Computed values

DFT-r2SCAN predicts that BaPd2In2 [C2/m] has an electronic density of states at the Fermi level N(E_F) of 0.49 per eV per atom.

DFT-r2SCAN predicts that TaPd2Ag [P4/mmm] has an electronic density of states at the Fermi level N(E_F) of 0.53 per eV per atom.

DFT-r2SCAN gives Ca2MgPt3Ge4 [P-4m2] an electronic density of states at the Fermi level N(E_F) of 0.45 per eV per atom.

DFT-r2SCAN gives Pd2Pt3B2 [C2/m] an electronic density of states at the Fermi level N(E_F) of 0.35 per eV per atom.

r²SCAN+rVV10 gives Y4ZrSb5 [I4/m] an electronic density of states at the Fermi level N(E_F) of 0.26 per eV per atom.

r²SCAN+rVV10 gives BaRuInP [P4/nmm] an electronic density of states at the Fermi level N(E_F) of 0.26 per eV per atom.

DFT-r2SCAN predicts that Mn6FeIr [P4/mmm] has an electronic density of states at the Fermi level N(E_F) of 0.41 per eV per atom.

DFT-r2SCAN gives Sc5Ru3 [P4/mmm] an electronic density of states at the Fermi level N(E_F) of 0.47 per eV per atom.